Simulation summary

tetragonal AlPt$_2$SbTi$_2$ [P$\bar{4}$m2] was studied in DFT-HSE06, where its bulk modulus in HSE06 equals 159 GPa, its shear modulus in HSE06 equals 71 GPa and its Young's modulus in HSE06 equals 186 GPa.
Within DFT-HSE06, rhombohedral ordered IrAsTe$_{0.375}$Se$_{0.625}$ [R3] is found to have a bulk modulus in HSE06 of 169 GPa, a shear modulus in HSE06 of 111 GPa and a Young's modulus in HSE06 of 273 GPa.
triclinic AlCoGeO$_5$ [P$\bar{1}$] was studied in DFT-HSE06, where its bulk modulus in HSE06 equals 247 GPa, its shear modulus in HSE06 equals 142 GPa and its Young's modulus in HSE06 equals 357 GPa.
monoclinic AlO$_4$W [P2$_1$/c] was studied in DFT-HSE06, where its bulk modulus in HSE06 equals 269 GPa, its shear modulus in HSE06 equals 155 GPa and its Young's modulus in HSE06 equals 390 GPa.
rhombohedral Al$_3$O$_6$V [R$\bar{3}$] was studied in DFT-HSE06, where its bulk modulus in HSE06 equals 250 GPa, its shear modulus in HSE06 equals 138 GPa and its Young's modulus in HSE06 equals 349 GPa.
Within DFT-HSE06, orthorhombic Al$_2$InO$_6$Y [Pmn2$_1$] is found to have a bulk modulus in HSE06 of 215 GPa, a shear modulus in HSE06 of 119 GPa and a Young's modulus in HSE06 of 302 GPa.
inverse spinel Al$_2$MgO$_4$ [P4$_1$22] was studied in DFT-HSE06, where its bulk modulus in HSE06 equals 213 GPa, its shear modulus in HSE06 equals 131 GPa and its Young's modulus in HSE06 equals 326 GPa. In the lab, Al2MgO4 (Fd-3m) shows a bulk modulus of 196.2 GPa. In the lab, Al2MgO4 (spinel, Fd-3m) shows a shear modulus of 108.3 GPa (298 K) and a Young's modulus of 275 GPa (ceramic, 298 K, grain size 50-200 um).
monoclinic Al$_4$Ni$_3$O$_9$ [C2/m] was studied in DFT-HSE06, where its bulk modulus in HSE06 equals 188 GPa, its shear modulus in HSE06 equals 103 GPa and its Young's modulus in HSE06 equals 261 GPa.
Within DFT-HSE06, corundum-type Co$_2$O$_3$ is found to have a bulk modulus in HSE06 of 286 GPa, a shear modulus in HSE06 of 183 GPa and a Young's modulus in HSE06 of 453 GPa.
rhombohedral O$_3$Te [R$\bar{3}$c] was studied in DFT-HSE06, where its bulk modulus in HSE06 equals 113 GPa, its shear modulus in HSE06 equals 120 GPa and its Young's modulus in HSE06 equals 266 GPa.
AlCr2VO6 [R3] was studied in DFT-HSE06, where its bulk modulus in HSE06 equals 241 GPa, its shear modulus in HSE06 equals 110 GPa and its Young's modulus in HSE06 equals 288 GPa.
Within DFT-HSE06, Zn3Ge5Re4O6N10 [R3m] is found to have a bulk modulus in HSE06 of 258 GPa, a shear modulus in HSE06 of 132 GPa and a Young's modulus in HSE06 of 337 GPa.